LAK on r²SCAN geometries run on amorphous InGaZnO_x (In/Ga/Zn molar ratio 2/1/3), Zn atom (bonded to 4 O; 3.33 Å from the defect) at an O vacancy (charge 0; the missing O was bonded to 1 In and 2 Zn; nearest metals Zn at 1.2 Å, In at 1.8 Å, Zn at 2.5 Å, Zn at 3.3 Å and Zn at 3.3 Å) (remark: such values missed their lab check; a learned potential made the glass) finished: C_Q(⁶⁷Zn) = -28.2 MHz
transition-state theory on HSE06//r²SCAN+rVV10 with r²SCAN+rVV10's prefactor run on a single Si adatom on monolayer 1T-PtS2 (remark: the same calculation in r2SCAN+rVV10 missed its lab check on barriers) finished: jump rate per path along the easiest diffusion direction at 25 °C = 2.5e+09 s⁻¹, jump rate per path along the easiest diffusion direction at 100 °C = 1.1e+10 s⁻¹, jump rate per path along the easiest diffusion direction at 250 °C = 6.2e+10 s⁻¹, jump rate per path along the easiest diffusion direction at 400 °C = 1.6e+11 s⁻¹
HISS run on m-HfO2, Al–Al defect pair (Al(Hf)–Al(Hf)), N↑ − N↓ equivalent to 0 μB at q = 0 and 1 μB at q = -1, higher-lying local minimum at q = -1 (remark: a lower electronic state was found; one charge is never the lowest (negative U); one vibration describes it poorly; from an extrapolated curve; such values missed their lab check) finished: electron–phonon coupling strength (Huang–Rhys factor) in charge state -1, from the geometry of charge state 0 = 150
DFT (r2SCAN) run on Y segregant at the Σ3 (111)[1-10] STGB in bcc Mo, solute on the Mo site 1.9 Å away from the interface plane, boundary area of 0.69 nm² per solute atom (remark: this method missed its lab check) finished: energy of the segregated solute minus that of the solute on a substitutional site in bulk Mo = -1.33 eV
DFT (r2SCAN) run on cubic AlMo3 [Pm-3n, #223], Cr3Si-type phase, stretched in the [111] direction under uniaxial stress conditions finished: transverse strain along [1-10] at 1% tensile strain = -0.3 %, transverse strain along [1-10] at 2.5% tensile strain = -0.7 %, transverse strain along [1-10] at 5% tensile strain = -1.3 %, transverse strain along [1-10] at 7.5% tensile strain = -1.9 %, transverse strain along [1-10] at 10% tensile strain = -2.5 %, transverse strain along [1-10] at 12.5% tensile strain = -3.1 %
r²SCAN on HSE06 geometries run on wurtzite AlN, Ca–Ga defect pair (Ca(Al)–Ga(Al)), charge 0, spin 1/2, about C1 symmetry, nucleus: Al with 4 N at 1.87 to 1.90 Å, 4.51 Å from the atom with the most spin finished: aluminum-27 nuclear quadrupole coupling eQV_zz/h = -2.29 MHz, net unpaired spin inside the atomic Voronoi polyhedron = 0.005 electrons
LAK on r²SCAN geometries run on amorphous InGaZnO_x (In/Ga/Zn molar ratio 4/1/1), In atom (bonded to 6 O; 3.70 Å from the defect) at an O vacancy with one H 4.2 Å away (charge -1; as H on metal; the missing O was bonded to 1 In and 2 Ga; the metals nearest to the vacant site are Zn at 1.7 Å, In at 1.8 Å, In at 2.3 Å, In at 2.4 Å and Ga at 3.5 Å) (remark: such values missed their lab check, which had only other elements; a learned potential made the glass; metals trap two of the electrons, and in HSE06 such forms are almost never as stable as charge +1) finished: nuclear quadrupole interaction constant C_Q(¹¹⁵In) = -158 MHz
r²SCAN+rVV10 run on low-density amorphous SiO2 network, reaction Si-O + NH3 → Si-NH2 + H-O of one molecule with one Si-O bond, attack at the Si of one SiO4 unit, 1.61 Å bond taken as typical, leaving O shared by 2 Si with a bridging angle of 146° (remark: this method missed its lab check on reaction energies; the glass is a bond-switching model) finished: net reaction energy E_rxn (reference: molecule in vacuum and empty glass matrix, negative values favorable) = 0.96 eV
hybrid DFT (HSE06) run on near-interface V_Ga at HfO2/GaN(0001), 6.1 Å into the GaN from interface 1 (Ga-face (0001) GaN against HfO2), site bonded to 4 N (remark: one site in one model; the defect moves or rebonds away from this site) finished: net spin moment, q = +2 = 1 μB, shortest N–N internuclear distance across the vacancy with defect charge q = +2 = 1.42 Å, highest Hirshfeld atomic spin density, on N, q = +2 = 0.42 μB
r²SCAN+rVV10 run on Si36O75H6 model of amorphous SiO2 with a 1:6 OH-to-Si ratio, reaction Si-OH + CH3OH → Si-OCH3 + H2O of one molecule with one Si-OH bond, at one 1.61 Å bond picked as typical, with the attacked Si bonded to 4 O, and the leaving O to 1 H and 1 Si at an angle of 123° to the bond, before the molecule comes (remark: the glass is a bond-switching model) finished: Bader charge on Si at the site of attack = 3.26 e, leaving O Bader charge = -1.47 e
PBEsol ΔSCF on r²SCAN+rVV10 geometries run on bare Co(0001) slab, O atom (bonded to 3 Co of the surface) of the adsorbed product of the step OMe* → O* + CH3* (earlier: OMe is adsorbed alone), adsorption density 1.19 nm⁻² (remark: the product may have lower forms) finished: O 1s core-level binding energy relative to EF (calibrated against one experimental peak) = 529.66 eV
binary-encounter-Bethe (BEB) theory on G0W0 levels//ωB97X-D3(BJ) run on gaseous Zn(SMe)2, name: bis(methanethiolato)zinc (remark: this method missed its lab check) finished: peak electron-impact TICS = 17.4 Å²
r²SCAN+rVV10 run on clean titanium-terminated TiN(111) surface, etch step HCl(g) → Cl (on 3 Ti) + H (on 3 Ti) (HCl breaking its H-Cl bond), 0.93 nm² supercell (remark: not checked against measurements; its electronic state is in doubt; r2SCAN+rVV10's magnetism here may be an artefact) finished: reaction energy ΔEr from the isolated reactants to the product = -3.91 eV
LC-ωPBE + transition-state theory with a kT/h prefactor run on germanium dangling bond with two Si back-bonds and one Ge back-bond near the SiO2/Si0.75Ge0.25(001) interface, Si0.75Ge0.25 relaxed, 1.4 Å into the Si0.75Ge0.25 from interface 1, total charge 0, reaction: Ge• + H2O → Ge-OH + H (remark: one path at one site in one model; the bonds that change differ from those named; the released atom ends up bonded, not free; more than one step, with one saddle converged; the products have a lower arrangement; not checked against measurements) finished: log10(k_rev/s⁻¹) with zero-point energy correction at 125 °C = -1.4, log10(k_rev/s⁻¹) with zero-point energy correction at 400 °C = 4.7
HSE06 on r²SCAN+rVV10 geometries run on aluminum-doped HfO2, antipolar orthorhombic phase (Pbca), 12.5% of cation sites doped, 3.12% of oxygen sites vacant as compensation, on a (111) polar-phase template at 0% epitaxial strain, in its own energetically favored orientation, one Hf28Al4O62 quasirandom configuration (remark: not checked against measurements; a more distorted form of the stress-free polar phase is lower) finished: ΔE_HOMO relative to the polar Pca2_1 film, aligned at the anions = 0.02 eV, ΔEC relative to the polar Pca21 film (aligned at the anions) = 0.12 eV
ωB97X-D3(BJ) run on O-transfer channel of the gas-phase Pt(CH3)2(CO) + N2O reaction leading to PtO(CH3)2(CO) + N2 finished: molar activation entropy from infinitely separated reactants along the singlet reaction path at 1 bar and 298 K = -133.9 J/(mol K), zero-point energy correction to the activation enthalpy from separated reactants (singlet pathway) = -6.2 kJ/mol